Calculated properties

Calculations on the point defect P_Si in alpha-quartz silica (charge 0, spin 1/2, about C2 symmetry, nucleus: Si with 4 O at 1.61 to 1.62 Å, 3.02 Å from the atom with the most spin, mean of 2 alike) with r²SCAN on HSE06 geometries (remark: this charge is never the stable one) yield a net spin within the atom's Voronoi cell of 0.004 electrons.
Calculations on the polar Pca2₁ phase of HfO2 with 12.5 cat.% La and 12.5 cat.% Ta (zero stress, one Hf24La4Ta4O64 special quasirandom structure (SQS)) with LDA (remark: not checked against measurements; the polar phase is strongly distorted) yield an a of 5.219 Å, a b lattice parameter of 5.051 Å and a c-axis lattice parameter of 5.064 Å.
With r²SCAN+rVV10//rev-vdW-DF2, we obtain for BOC(CF3)(CHC(CF3)(O)) adsorbed on Ru(0001) (remark: the same calculation in rev-vdW-DF2 missed its lab check) a formation energy against BH3(g), H2O(g), CH4(g), HF(g) and H2(g) of 6.20 eV.
Calculations on one Zn atom on free-standing monolayer 1H-MoS2 with two neighbouring empty S columns (where it lands, in a periodic sheet of 77 atoms) with r²SCAN+rVV10 yield a highest occupied eigenvalue aligned to the electrostatic vacuum potential on the atom's side of -5.72 eV and a LUMO energy referenced to vacuum at the atom-bearing face of -5.06 eV.
With harmonic transition-state theory on r²SCAN+rVV10//rev-vdW-DF2, we obtain for SiH* → H* + Si* on Mo(321) (remark: the same calculation in rev-vdW-DF2 missed its lab check on barriers) a decadic logarithm of the forward rate coefficient in s⁻¹ at 200 °C of 12.7, a decadic logarithm of the forward rate coefficient in s⁻¹ at 300 °C of 12.8, a decadic logarithm of the forward rate coefficient in s⁻¹ at 400 °C of 12.8 and a log10 kb (s⁻¹ per site, unit coverages) at 300 °C of 6.4.
With DD-r²SCAN, we obtain for interstitial H next to interstitial O in diamond cubic Si (space group Fd-3m) (in its lowest form at each charge) a lowest principal value of the force dipole tensor at defect charge q = +1, Fermi level at the top of the valence band (positive when it dilates the crystal) of 5.8 eV, a median eigenvalue of Pij for q = +1 and EF = Ev (positive = lattice expansion) of 8.2 eV and an elastic dipole tensor, max. principal value (q = +1, EF at VBM, > 0 for expansion) of 17.2 eV.
Calculations on an O vacancy near the o-Hf0.5Zr0.5O2(100)/a-SiO2 interface (site 1.8 Å inside orthorhombic Hf0.5Zr0.5O2, counted from interface 2, coordinated to 1 Hf and 2 Zr) with HSE06 (remark: one site in one model; this method missed its lab check) yield an isotropic HFCC (91Zr) of the atom with the largest spin population, charge state +1 of -100.2 MHz.
Calculations on one CH4 molecule in low-k organosilicate glass (SiCOH) with a 1:3 CH3:Si ratio (Si30C10O55H30 supercell) (bottleneck of one cell, centre to nearest atom in the undisturbed glass: 1.53 Å, closest contact: H–H 2.12 Å, transition state) with r²SCAN+rVV10 (remark: the glass is a bond-switching model; a lower path may be missing) yield a harmonic vibrational frequency of the guest's 13th highest mode with the glass atoms frozen of 220 1/cm and a harmonic vibrational frequency of the guest's 14th highest mode with the glass atoms frozen of 190 1/cm.
With r²SCAN on HSE06 geometries, we obtain for the (F_i–Al_Hf) defect complex in monoclinic hafnium oxide (space group P21/c, #14) (charge -1, spin 1/2, about C1 symmetry, nucleus: F with 3 Hf at 2.12 to 2.66 Å and 3 O at 2.36 to 2.42 Å, part of the defect, 2.36 Å from the atom with the most spin) (remark: this charge is never the stable one; in a test radical the isotropic part was over 25% off the all-electron value) a Fermi contact hyperfine constant for ¹⁹F of -8.35 MHz and an anisotropic ¹⁹F hyperfine constant b (A∥ = a + 2b) of 3.75 MHz.
With r²SCAN-D4//ωB97X-D3(BJ), we obtain for the reactant complex of the gas-phase abstraction ZrCl4 + SiH3 → ZrCl3 + SiH3Cl (doublet) (remark: not checked against measurements) a relative enthalpy ΔH at 298 K (isolated reactants taken as zero) of -22.8 kJ mol⁻¹.
Calculations on adsorbed Ta(CH3O)3(NH3) on ε-TaN(10-11) (N termination) with RPBE//rev-vdW-DF2 (remark: the same calculation in rev-vdW-DF2 missed its lab check) yield a formation energy relative to Ta(s), CH4(g), H2O(g), NH3(g) and H2(g) of 0.25 eV.
Calculations on tetrakis(dimethylamido)hafnium adsorbed on bare (110) face of NiAl (0.92 nm² slab cell, gas phase at 10 Pa) with transition-state theory on r²SCAN+rVV10 (remark: not checked against measurements; crowded by its periodic images) yield a log10 of the fractional coverage of physisorbed or chemisorbed intact molecules in equilibrium with the gas at 250 °C, not counting reactions of 0.0.
Calculations on the aqueous equilibrium [BF(OH)3]⁻ + HF ⇌ [BF2(OH)2]⁻ + H2O with r²SCAN-D4/SMD//B3LYP-D4 with no outer waters (remark: not checked against measurements, and ωB97M-V/SMD's mean absolute error on binding constants is 8.1 log units) yield a logarithm of the equilibrium constant (log_10 K) at 25 °C of 9.5.
Calculations on gaseous AlH3(NCMe)⁻ (doublet, anion of: (acetonitrile)trihydridoaluminium) with ωB97X-D3(BJ) yield a stockholder (Hirshfeld) charge on Al of 0.20 e, a Hirshfeld net atomic charge of each hydrogen atom bonded only to the central aluminum atom of -0.24 e, a Hirshfeld charge on the acetonitrile ligand of -0.48 e, a Hirshfeld spin population on the Al atom of 0.05, a Hirshfeld spin population of each monatomic H ligand on the central Al of 0.01 and a Hirshfeld spin population on the acetonitrile ligand of 0.94.
With r²SCAN on HSE06 geometries, we obtain for As on N's site next to a vacancy of Ga in wurtzite GaN (space group P63mc) (charge -2, spin 1/2, about Cs symmetry, nucleus: As with 3 Ga at 2.36 to 2.37 Å, part of the defect and with the most spin) (remark: the isotropic part lacks core polarization; in a test radical the isotropic part was over 25% off the all-electron value) an isotropic part of the ⁷⁵As hyperfine interaction of 1810 MHz and a ⁷⁵As anisotropic hyperfine constant b (A∥ = a + 2b) of 97.6 MHz.
Calculations on a Ga atom (bonded to 4 O; 2.99 Å from the defect) at interstitial H (charge -1; as H on metal; nearest metals Ga at 1.6 Å, Zn at 1.8 Å, Ga at 3.0 Å, Zn at 3.2 Å and Ga at 3.3 Å) in a-InGaZnO4 (low density, 5.24 g/cc) with r²SCAN (remark: not checked against measurements; a learned potential made the glass; usually not the lowest form at this charge; without the cell's charged background, about 0.2 eV higher per unit of positive charge; with the core hole its sign may differ) yield a Ga 1s XPS binding energy shift (initial-state approximation) referenced to the mean of all Ga sites in the defect-free film of 0.30 eV and an initial-state chemical shift of the Ga 1s XPS binding energy from the same atom's defect-free value of 0.24 eV.